DFT results

crystal; system; method; remark; unsigned ¹¹⁵In QCC (C_Q), avg. of 50 In sites [MHz]; smallest ¹¹⁵In NMR quadrupolar coupling magnitude C_Q among 50 sites where the atom in question is indium [MHz]; largest ¹¹⁵In NMR quadrupolar coupling magnitude C_Q among 50 sites where the atom in question is indium [MHz]; 1σ spread in the magnitude of C_Q(¹¹⁵In) across 50 In sites [MHz]; mean absolute ¹¹⁵In NQCC (C_Q) for the 12 sites with 3 O in the first coordination shell [MHz]; mean absolute ¹¹⁵In NQCC (C_Q) for the 29 sites with 4 O in the first coordination shell [MHz]
non-crystalline InGaZnO₄; metal with a share of the trapped electrons at an O vacancy (charge 0); LAK on r²SCAN geometries; "such values missed their lab check, which had only other elements; a learned potential made the glass; some sites may ionize in a larger cell; some sites include a lasting rearrangement of the glass"; 254; 76; 589; 100; 297; 237